With r2SCAN+rVV10, we obtain for an unsupported 8-cation-layer (110) slab cleaved from ferroelectric o-ZrO<sub>2</sub> (Pca21) (polarization along c, fluorine substituted for oxygen 2:1 on both surfaces, 1 O replaced per surface per 37 Å² cell) (remark: not checked against measurements) an effective coordination number (ECoN) of cation layer 1, counted from the surface (average of the two surfaces) of 5.8, an effective coordination number (ECoN) of cation layer 2, counted from the surface (average of the two surfaces) of 6.4, an effective coordination number (ECoN) of cation layer 3, counted from the surface (average of the two surfaces) of 6.7 and an effective coordination number (ECoN) of cation layer 4, counted from the surface (average of the two surfaces) of 6.7. Calculations on an unsupported 8-cation-layer HfO<sub>2</sub> (001) slab cleaved from the tetragonal P42/nmc phase (2 O removed from each face of the 25 Å² slab cell with 2 F added for each one, indexed using cell edges of 3.6, 3.6 and 5.2 Å) with r2SCAN+rVV10 (remark: not checked against measurements; the film left that phase as it relaxed, and what it became depends on the search) yield an effective coordination number (ECoN) of cation layer 1, counted from the surface (average of the two surfaces) of 7.7, an effective coordination number (ECoN) of cation layer 2, counted from the surface (average of the two surfaces) of 6.75, an effective coordination number (ECoN) of cation layer 3, counted from the surface (average of the two surfaces) of 7.3 and an effective coordination number (ECoN) of cation layer 4, counted from the surface (average of the two surfaces) of 7.1. Calculations on a free-standing (111) film of 5 cation layers cut from polar orthorhombic (Pca21) Hf0.5Zr0.5O2 (polar axis c, Hf and Zr in alternate planes, bare) with r2SCAN+rVV10 (remark: not checked against measurements) yield an effective coordination number in cation layer 1, counted from the positively polarized surface of 5.6, an effective coordination number in cation layer 2, counted from the positively polarized surface of 6.6, an effective coordination number in cation layer 3, counted from the positively polarized surface of 6.6, an effective coordination number in cation layer 4, counted from the positively polarized surface of 6.6 and an effective coordination number in cation layer 5, counted from the positively polarized surface of 5.7.